Simulation summary

Crystal, Space group, Functional, Calculated band gap [eV]
Sn3Pb5, P-43m, HSE06, 0.00